Relaxed structures from a DFT study of these cases:
- bis(cyclopentadienyl)ruthenium adsorbed on Si(100)-(2×1), with one Cl on each dimer atom
- the reaction RuCp2 → Ru(C5H5)* + C5H5* (opening one of the surface's Si-Si bonds; RuCp2 = bis(cyclopentadienyl)ruthenium) on Si(100)-(2×1), with one Cl on each dimer atom

They can include metastable forms and reference structures, such as a clean host or a free molecule. Learned potentials proposed many of the starting structures, and made any amorphous part.

A slab (C10Cl8H26RuSi56), relaxed in r2SCAN+rVV10 with the first 32 atoms held:
101
Lattice="10.8715 0 0 0 10.8715 0 0 0 32.5" pbc="T T F"
H 0.805 0.805 6.004
H 6.24 0.804 6
H 1.913 1.913 6.004
H 7.35 1.914 6
H 3.523 3.523 6.004
H 8.958 3.522 6
H 4.63 4.63 6.004
H 10.068 4.632 6
H 0.804 6.24 6
H 6.241 6.241 6.004
H 7.348 7.348 6.004
H 1.914 7.35 6
H 3.522 8.958 6
H 8.959 8.959 6.004
H 4.632 10.068 6
H 10.066 10.066 6.004
Si 0 0 6.927
Si 5.436 0 6.927
Si 2.718 2.718 6.927
Si 8.154 2.718 6.927
Si 0 5.436 6.927
Si 5.436 5.436 6.927
Si 2.718 8.154 6.927
Si 8.154 8.154 6.927
Si 4.077 1.359 8.286
Si 9.513 1.359 8.286
Si 1.359 4.077 8.286
Si 6.795 4.077 8.286
Si 4.077 6.795 8.286
Si 9.513 6.795 8.286
Si 1.359 9.513 8.286
Si 6.795 9.513 8.286
Si 8.132 0.022 9.643
Si 5.457 2.697 9.643
Si 10.85 2.74 9.643
Si 8.176 5.415 9.642
Si 2.696 5.458 9.643
Si 0.022 8.132 9.643
Si 5.414 8.175 9.642
Si 2.74 10.85 9.643
Si 1.359 1.359 10.922
Si 4.077 4.077 10.923
Si 6.795 6.795 10.922
Si 9.513 9.513 10.923
Si 6.795 1.359 11.076
Si 9.514 4.078 11.076
Si 1.359 6.795 11.078
Si 4.076 9.512 11.076
Si 0 0 12.244
Si 2.718 2.718 12.244
Si 5.436 5.436 12.244
Si 8.154 8.154 12.244
Si 5.435 -0.001 12.472
Si 8.155 2.719 12.472
Si 0.001 5.437 12.475
Si 2.718 8.153 12.475
Si 9.577 1.295 13.723
Si 4.012 1.423 13.723
Si 1.426 4.012 13.726
Si 6.731 4.142 13.723
Si 4.143 6.729 13.726
Si 9.447 6.861 13.726
Si 6.859 9.448 13.723
Si 1.293 9.578 13.726
Si 2.214 0.505 14.936
Si 0.504 2.214 14.936
Si 4.936 3.218 14.935
Si 3.227 4.927 14.937
Si 7.649 5.94 14.936
Si 5.941 7.65 14.936
Si 10.363 8.663 14.937
Si 8.654 10.372 14.935
Cl 2.706 0.015 16.876
Cl 0.012 2.703 16.876
Cl 5.429 2.725 16.873
Cl 2.739 5.416 16.879
Cl 8.139 5.448 16.876
Cl 5.45 8.142 16.876
Cl 10.851 8.175 16.879
Cl 8.161 10.865 16.873
H 0.048 5.485 18.02
H 2.667 8.111 18.022
C 0.067 5.498 19.097
C 2.655 8.088 19.1
H 1.61 3.952 19.591
H 4.199 6.541 19.586
H 9.403 7.046 19.607
H 1.11 9.625 19.617
C 0.895 4.686 19.931
C 10.135 6.326 19.939
C 3.467 7.256 19.929
C 1.83 8.891 19.946
Ru 1.366 6.787 20.288
C 0.602 5.011 21.291
C 10.465 6.024 21.296
C 3.145 7.545 21.29
C 2.134 8.555 21.301
H 1.059 4.567 22.161
H 10.028 6.479 22.171
H 3.589 7.084 22.159
H 1.682 8.99 22.178

A slab (C10Cl8H26RuSi56), relaxed in r2SCAN+rVV10 with the first 32 atoms held:
101
Lattice="10.8715 0 0 0 10.8715 0 0 0 32.5" pbc="T T F"
H 0.805 0.805 6.004
H 6.24 0.804 6
H 1.913 1.913 6.004
H 7.35 1.914 6
H 3.523 3.523 6.004
H 8.958 3.522 6
H 4.63 4.63 6.004
H 10.068 4.632 6
H 0.804 6.24 6
H 6.241 6.241 6.004
H 7.348 7.348 6.004
H 1.914 7.35 6
H 3.522 8.958 6
H 8.959 8.959 6.004
H 4.632 10.068 6
H 10.066 10.066 6.004
Si 0 0 6.927
Si 5.436 0 6.927
Si 2.718 2.718 6.927
Si 8.154 2.718 6.927
Si 0 5.436 6.927
Si 5.436 5.436 6.927
Si 2.718 8.154 6.927
Si 8.154 8.154 6.927
Si 4.077 1.359 8.286
Si 9.513 1.359 8.286
Si 1.359 4.077 8.286
Si 6.795 4.077 8.286
Si 4.077 6.795 8.286
Si 9.513 6.795 8.286
Si 1.359 9.513 8.286
Si 6.795 9.513 8.286
Si 8.133 0.022 9.643
Si 5.458 2.697 9.643
Si 10.85 2.739 9.643
Si 8.175 5.414 9.643
Si 2.696 5.459 9.642
Si 0.022 8.133 9.643
Si 5.414 8.176 9.642
Si 2.739 10.85 9.643
Si 1.359 1.358 10.924
Si 4.077 4.078 10.921
Si 6.794 6.795 10.922
Si 9.514 9.513 10.923
Si 6.795 1.359 11.076
Si 9.513 4.077 11.076
Si 1.36 6.796 11.077
Si 4.076 9.512 11.077
Si 0.001 -0.001 12.248
Si 2.718 2.72 12.242
Si 5.436 5.436 12.245
Si 8.152 8.154 12.242
Si 5.436 0 12.471
Si 8.154 2.718 12.473
Si 0.001 5.436 12.471
Si 2.718 8.154 12.477
Si 9.577 1.294 13.726
Si 4.013 1.426 13.72
Si 1.425 4.014 13.723
Si 6.73 4.142 13.725
Si 4.143 6.729 13.728
Si 9.446 6.859 13.72
Si 6.859 9.447 13.723
Si 1.294 9.578 13.732
Si 2.218 0.51 14.936
Si 0.504 2.218 14.935
Si 4.934 3.219 14.937
Si 3.223 4.929 14.939
Si 7.653 5.938 14.937
Si 5.943 7.649 14.939
Si 10.362 8.654 14.936
Si 8.654 10.368 14.935
Cl 2.707 0.037 16.879
Cl 0.013 2.712 16.874
Cl 5.431 2.721 16.872
Cl 2.733 5.419 16.878
Cl 8.151 5.44 16.872
Cl 5.454 8.139 16.878
Cl 10.836 8.162 16.879
Cl 8.158 10.859 16.874
H 2.65 8.226 18.022
H 0.047 10.803 18.255
C 2.693 8.195 19.099
C 0.119 10.759 19.329
H 1.175 6.633 19.62
H 4.265 9.716 19.583
H 1.689 1.416 19.789
C 1.912 7.351 19.946
C 3.549 8.985 19.926
H 9.478 9.199 19.869
C 0.99 0.673 20.143
C 10.228 9.908 20.186
Ru 1.472 9.435 20.413
C 2.286 7.619 21.299
C 3.298 8.628 21.286
C 0.764 0.309 21.507
C 10.627 10.17 21.533
H 1.879 7.14 22.175
H 3.788 9.044 22.152
H 1.266 0.727 22.366
H 10.233 9.69 22.416

A slab (C10Cl8H26RuSi56), relaxed in r2SCAN+rVV10 with the first 32 atoms held:
101
Lattice="10.8715 0 0 0 10.8715 0 0 0 32.5" pbc="T T F"
H 0.805 0.805 6.004
H 6.24 0.804 6
H 1.913 1.913 6.004
H 7.35 1.914 6
H 3.523 3.523 6.004
H 8.958 3.522 6
H 4.63 4.63 6.004
H 10.068 4.632 6
H 0.804 6.24 6
H 6.241 6.241 6.004
H 7.348 7.348 6.004
H 1.914 7.35 6
H 3.522 8.958 6
H 8.959 8.959 6.004
H 4.632 10.068 6
H 10.066 10.066 6.004
Si 0 0 6.927
Si 5.436 0 6.927
Si 2.718 2.718 6.927
Si 8.154 2.718 6.927
Si 0 5.436 6.927
Si 5.436 5.436 6.927
Si 2.718 8.154 6.927
Si 8.154 8.154 6.927
Si 4.077 1.359 8.286
Si 9.513 1.359 8.286
Si 1.359 4.077 8.286
Si 6.795 4.077 8.286
Si 4.077 6.795 8.286
Si 9.513 6.795 8.286
Si 1.359 9.513 8.286
Si 6.795 9.513 8.286
Si 8.132 0.022 9.643
Si 5.457 2.697 9.643
Si 10.85 2.74 9.643
Si 8.176 5.415 9.642
Si 2.696 5.457 9.643
Si 0.022 8.132 9.643
Si 5.414 8.176 9.643
Si 2.739 10.851 9.643
Si 1.359 1.36 10.923
Si 4.076 4.077 10.924
Si 6.796 6.795 10.922
Si 9.512 9.512 10.922
Si 6.794 1.36 11.076
Si 9.514 4.078 11.077
Si 1.358 6.794 11.077
Si 4.077 9.513 11.076
Si 0 -0.001 12.242
Si 2.717 2.719 12.248
Si 5.437 5.436 12.243
Si 8.154 8.154 12.245
Si 5.435 0.001 12.473
Si 8.154 2.719 12.471
Si 0 5.436 12.477
Si 2.717 8.154 12.472
Si 9.577 1.293 13.72
Si 4.012 1.424 13.726
Si 1.424 4.013 13.732
Si 6.731 4.143 13.724
Si 4.143 6.731 13.721
Si 9.446 6.862 13.728
Si 6.859 9.448 13.724
Si 1.293 9.577 13.723
Si 2.213 0.502 14.936
Si 0.5 2.21 14.936
Si 4.935 3.222 14.935
Si 3.227 4.935 14.936
Si 7.646 5.941 14.939
Si 5.937 7.653 14.937
Si 10.367 8.662 14.938
Si 8.655 10.371 14.936
Cl 2.703 0.007 16.875
Cl 0.008 2.686 16.879
Cl 5.427 2.731 16.875
Cl 2.755 5.422 16.881
Cl 8.136 5.453 16.879
Cl 5.438 8.15 16.872
Cl 10.856 8.173 16.878
Cl 8.158 10.87 16.871
H 0.069 5.372 18.019
H 2.65 2.768 18.281
C 0.042 5.43 19.095
C 2.583 2.833 19.354
H 9.323 3.949 19.639
H 1.595 6.978 19.556
H 0.986 1.344 19.848
H 4.127 4.373 19.859
C 0.85 6.281 19.91
C 10.056 4.677 19.954
C 1.701 2.079 20.186
C 3.367 3.683 20.192
Ru 1.26 4.201 20.422
C 10.335 5.062 21.301
C 0.492 6.053 21.274
C 1.94 2.463 21.542
C 2.969 3.454 21.545
H 0.921 6.545 22.133
H 9.85 4.675 22.184
H 1.434 2.071 22.41
H 3.375 3.943 22.417

A slab (C10Cl8H26RuSi56), relaxed in r2SCAN+rVV10 with the first 32 atoms held:
101
Lattice="10.8715 0 0 0 10.8715 0 0 0 32.5" pbc="T T F"
H 0.805 0.805 6.004
H 6.24 0.804 6
H 1.913 1.913 6.004
H 7.35 1.914 6
H 3.523 3.523 6.004
H 8.958 3.522 6
H 4.63 4.63 6.004
H 10.068 4.632 6
H 0.804 6.24 6
H 6.241 6.241 6.004
H 7.348 7.348 6.004
H 1.914 7.35 6
H 3.522 8.958 6
H 8.959 8.959 6.004
H 4.632 10.068 6
H 10.066 10.066 6.004
Si 0 0 6.927
Si 5.436 0 6.927
Si 2.718 2.718 6.927
Si 8.154 2.718 6.927
Si 0 5.436 6.927
Si 5.436 5.436 6.927
Si 2.718 8.154 6.927
Si 8.154 8.154 6.927
Si 4.077 1.359 8.286
Si 9.513 1.359 8.286
Si 1.359 4.077 8.286
Si 6.795 4.077 8.286
Si 4.077 6.795 8.286
Si 9.513 6.795 8.286
Si 1.359 9.513 8.286
Si 6.795 9.513 8.286
Si 8.132 0.022 9.643
Si 5.457 2.697 9.643
Si 10.85 2.74 9.643
Si 8.176 5.415 9.642
Si 2.696 5.458 9.643
Si 0.022 8.132 9.643
Si 5.414 8.176 9.643
Si 2.74 10.85 9.642
Si 1.358 1.358 10.922
Si 4.077 4.077 10.922
Si 6.796 6.796 10.922
Si 9.513 9.513 10.923
Si 6.795 1.36 11.077
Si 9.512 4.077 11.077
Si 1.359 6.795 11.077
Si 4.077 9.513 11.077
Si -0.001 0 12.245
Si 2.717 2.717 12.242
Si 5.437 5.437 12.243
Si 8.154 8.155 12.245
Si 5.435 0.001 12.474
Si 8.153 2.719 12.474
Si -0.001 5.437 12.474
Si 2.717 8.155 12.474
Si 9.577 1.294 13.725
Si 4.01 1.425 13.723
Si 1.423 4.01 13.722
Si 6.729 4.144 13.724
Si 4.143 6.73 13.722
Si 9.447 6.861 13.726
Si 6.861 9.449 13.726
Si 1.292 9.578 13.726
Si 2.214 0.504 14.938
Si 0.503 2.216 14.938
Si 4.932 3.221 14.935
Si 3.218 4.936 14.933
Si 7.65 5.94 14.938
Si 5.938 7.652 14.937
Si 10.367 8.658 14.941
Si 8.656 10.37 14.942
Cl 2.709 0.005 16.875
Cl 8.161 -0.001 16.877
Cl 0.005 2.712 16.873
Cl 5.439 2.709 16.865
Cl 2.708 5.443 16.862
Cl 8.147 5.445 16.875
Cl 5.442 8.151 16.873
Cl 10.862 8.163 16.877
H 5.375 5.351 18.215
H 2.8 2.753 18.255
C 2.732 2.852 19.326
C 5.316 5.412 19.289
H 1.181 4.446 19.587
H 3.774 7.003 19.617
C 1.876 3.75 20.032
H 6.807 3.883 19.961
C 4.467 6.287 20.033
H 4.212 1.342 20.062
C 6.074 4.635 20.216
C 3.481 2.105 20.284
Ru 3.952 4.223 20.505
C 2.095 3.558 21.431
C 4.701 6.051 21.422
C 5.694 5.03 21.536
C 3.087 2.541 21.587
H 1.597 4.086 22.229
H 4.215 6.556 22.243
H 3.469 2.167 22.524
H 6.089 4.629 22.456

A slab (C10Cl8H26RuSi56), relaxed in r2SCAN+rVV10 with the first 32 atoms held:
101
Lattice="10.8715 0 0 0 10.8715 0 0 0 32.5" pbc="T T F"
H 0.805 0.805 6.004
H 6.24 0.804 6
H 1.913 1.913 6.004
H 7.35 1.914 6
H 3.523 3.523 6.004
H 8.958 3.522 6
H 4.63 4.63 6.004
H 10.068 4.632 6
H 0.804 6.24 6
H 6.241 6.241 6.004
H 7.348 7.348 6.004
H 1.914 7.35 6
H 3.522 8.958 6
H 8.959 8.959 6.004
H 4.632 10.068 6
H 10.066 10.066 6.004
Si 0 0 6.927
Si 5.436 0 6.927
Si 2.718 2.718 6.927
Si 8.154 2.718 6.927
Si 0 5.436 6.927
Si 5.436 5.436 6.927
Si 2.718 8.154 6.927
Si 8.154 8.154 6.927
Si 4.077 1.359 8.286
Si 9.513 1.359 8.286
Si 1.359 4.077 8.286
Si 6.795 4.077 8.286
Si 4.077 6.795 8.286
Si 9.513 6.795 8.286
Si 1.359 9.513 8.286
Si 6.795 9.513 8.286
Si 8.132 0.022 9.643
Si 5.458 2.696 9.643
Si 10.85 2.74 9.643
Si 8.176 5.414 9.642
Si 2.696 5.458 9.643
Si 0.022 8.132 9.643
Si 5.414 8.176 9.643
Si 2.74 10.85 9.643
Si 1.358 1.358 10.922
Si 4.077 4.077 10.922
Si 6.796 6.796 10.922
Si 9.513 9.513 10.922
Si 6.795 1.359 11.077
Si 9.513 4.077 11.077
Si 1.359 6.795 11.077
Si 4.077 9.513 11.077
Si 0 0 12.245
Si 2.717 2.717 12.243
Si 5.437 5.437 12.243
Si 8.154 8.154 12.245
Si 5.436 0 12.474
Si 8.154 2.718 12.474
Si 0 5.436 12.474
Si 2.718 8.154 12.474
Si 9.578 1.293 13.725
Si 4.01 1.425 13.724
Si 1.424 4.01 13.723
Si 6.729 4.144 13.724
Si 4.144 6.73 13.723
Si 9.448 6.861 13.726
Si 6.861 9.448 13.726
Si 1.293 9.578 13.726
Si 2.214 0.503 14.938
Si 0.502 2.215 14.938
Si 4.934 3.22 14.936
Si 3.219 4.935 14.935
Si 7.651 5.939 14.938
Si 5.939 7.651 14.938
Si 10.368 8.657 14.94
Si 8.657 10.368 14.94
Cl 2.71 0.004 16.874
Cl 0.002 2.712 16.873
Cl 5.443 2.71 16.866
Cl 2.71 5.447 16.864
Cl 8.149 5.443 16.874
Cl 5.443 8.15 16.874
Cl 10.863 8.162 16.876
Cl 8.162 10.864 16.876
H 2.782 2.785 18.216
H 5.376 5.365 18.231
C 2.767 2.81 19.292
C 5.349 5.369 19.308
H 1.224 4.371 19.738
H 3.806 6.926 19.765
H 4.286 1.262 19.851
H 6.876 3.826 19.855
C 1.942 3.65 20.1
C 4.516 6.196 20.122
C 3.564 2.003 20.16
C 6.143 4.553 20.169
Ru 4.035 4.105 20.503
C 3.233 2.346 21.507
C 2.231 3.364 21.47
C 5.801 4.875 21.519
C 4.795 5.89 21.49
H 1.77 3.831 22.326
H 4.332 6.348 22.35
H 3.661 1.91 22.396
H 6.228 4.432 22.405

A slab (C10Cl8H26RuSi56), relaxed in r2SCAN+rVV10 with the first 32 atoms held:
101
Lattice="10.8715 0 0 0 10.8715 0 0 0 32.5" pbc="T T F"
H 0.805 0.805 6.004
H 6.24 0.804 6
H 1.913 1.913 6.004
H 7.35 1.914 6
H 3.523 3.523 6.004
H 8.958 3.522 6
H 4.63 4.63 6.004
H 10.068 4.632 6
H 0.804 6.24 6
H 6.241 6.241 6.004
H 7.348 7.348 6.004
H 1.914 7.35 6
H 3.522 8.958 6
H 8.959 8.959 6.004
H 4.632 10.068 6
H 10.066 10.066 6.004
Si 0 0 6.927
Si 5.436 0 6.927
Si 2.718 2.718 6.927
Si 8.154 2.718 6.927
Si 0 5.436 6.927
Si 5.436 5.436 6.927
Si 2.718 8.154 6.927
Si 8.154 8.154 6.927
Si 4.077 1.359 8.286
Si 9.513 1.359 8.286
Si 1.359 4.077 8.286
Si 6.795 4.077 8.286
Si 4.077 6.795 8.286
Si 9.513 6.795 8.286
Si 1.359 9.513 8.286
Si 6.795 9.513 8.286
Si 8.133 0.022 9.644
Si 5.458 2.697 9.642
Si 10.85 2.74 9.643
Si 8.176 5.414 9.642
Si 2.696 5.458 9.643
Si 0.022 8.132 9.642
Si 5.415 8.176 9.643
Si 2.74 10.85 9.642
Si 1.36 1.358 10.922
Si 4.078 4.077 10.923
Si 6.796 6.795 10.922
Si 9.514 9.512 10.923
Si 6.795 1.36 11.077
Si 9.512 4.077 11.077
Si 1.359 6.796 11.077
Si 4.077 9.514 11.077
Si 0.001 0 12.245
Si 2.719 2.717 12.244
Si 5.438 5.436 12.244
Si 8.155 8.153 12.245
Si 5.436 0.001 12.474
Si 8.154 2.719 12.474
Si 10.87 5.437 12.473
Si 2.717 8.156 12.473
Si 9.578 1.293 13.724
Si 4.012 1.424 13.728
Si 1.422 4.012 13.719
Si 6.731 4.143 13.728
Si 4.143 6.733 13.719
Si 9.447 6.861 13.728
Si 6.862 9.448 13.723
Si 1.294 9.579 13.729
Si 2.213 0.508 14.94
Si 0.502 2.217 14.935
Si 4.927 3.228 14.936
Si 3.218 4.937 14.926
Si 7.648 5.942 14.94
Si 5.938 7.654 14.934
Si 10.368 8.658 14.941
Si 8.657 10.37 14.941
Cl 2.704 0.025 16.883
Cl 8.155 0 16.873
Cl 0.009 2.711 16.872
Cl 5.4 2.758 16.887
Cl 2.745 5.411 16.871
Cl 8.132 5.451 16.883
Cl 5.444 8.149 16.87
Cl 0.001 8.154 16.874
H 2.679 2.904 18.715
H 5.261 5.504 18.714
H 0.767 4.785 19.036
H 3.36 7.398 19.024
C 2.314 3.285 19.656
C 4.875 5.871 19.653
C 1.303 4.281 19.826
C 3.869 6.872 19.818
Ru 3.169 5.001 20.699
C 2.751 2.877 20.953
C 5.288 5.444 20.952
H 3.506 2.135 21.162
C 1.118 4.489 21.227
H 6.039 4.699 21.166
C 3.659 7.062 21.217
H 0.421 5.178 21.678
H 2.963 7.755 21.664
C 2.013 3.621 21.924
C 4.536 6.18 21.919
H 2.112 3.54 22.995
H 4.618 6.089 22.991
